Simulation summary

According to r2SCAN+rVV10, the reaction SiH2(g) + CH3* → CH2(SiH3)* (insertion in a surface bond) at a surface Si atom on 4H-SiC(0001) with all other sites capped by H (a neighbouring Si bears H, 0.98 nm² cell) has a product-state bond length of the newly formed Si–C bond of 1.88 angstrom and a product-state bond length of the newly formed Si–H bond of 1.48 angstrom.